DFT results

Crystal  Symmetry  Theory  Calculated band-gap energy [eV]
orthorhombic AuKS  Cmcm  PBEsol0  3.3